Computed values

As2Sc3Te (P-3m1) / MS1 / heat of formation -1.42 eV atom⁻¹
HfIrIn5 (P4/mmm) / r²SCAN / heat of formation -0.21 eV atom⁻¹
Cd3HgZn6S10 (cadmium mercury zinc sulfide) (Pm) / PBEsol / heat of formation -0.66 eV atom⁻¹
V2PdAuS4 (vanadium palladium gold sulfide) (P312) / r²SCAN / heat of formation -0.83 eV atom⁻¹
KNp2Se6 (potassium neptunium selenide) (Immm) / r²SCAN / heat of formation -1.43 eV atom⁻¹
Pt-Hg-Cu compound Pt4HgCu5 (P4/mmm) / OFR2 (remark: doubtful: it includes the strain energy of another functional's geometry) / heat of formation -0.07 eV atom⁻¹
C12Br8N4S2 (C2/m) / SOGGA (remark: doubtful: it includes the strain energy of another functional's geometry) / heat of formation 0.35 eV atom⁻¹
LaZrN2 (lanthanum zirconium nitride) (P4/mmm) / RPA@r2SCAN / heat of formation -1.31 eV atom⁻¹
VPd3 (P63/mmc) / HSE06 (remark: doubtful) / heat of formation -0.43 eV atom⁻¹
BrCl14P3 (I4/m) / PBEsol / heat of formation -0.67 eV atom⁻¹
CdHgS8Si2Tl4 (P-42m) / HSE06 (remark: doubtful: it includes the strain energy of another functional's geometry) / heat of formation -0.56 eV atom⁻¹
carbon diselenide (CSe2) (P4_2/mnm) / mBEEF (remark: doubtful: it includes the strain energy of another functional's geometry) / heat of formation 0.69 eV atom⁻¹
sodium hexafluoroplatinate(IV) (Na2PtF6) (P-3m1) / PBEsol / heat of formation -2.02 eV atom⁻¹
V-Pd compound V2Pd3 (I4/mmm) / BLYP (remark: doubtful: it includes the strain energy of another functional's geometry) / heat of formation -0.18 eV atom⁻¹
Ca3Mo2O7 (I4/mmm) / LDA (remark: doubtful: it includes the strain energy of another functional's geometry) / heat of formation -2.84 eV atom⁻¹
Y-Pd-Cd-Pb compound Y3Pd3CdPb2 (Amm2) / PBEsol / heat of formation -0.76 eV atom⁻¹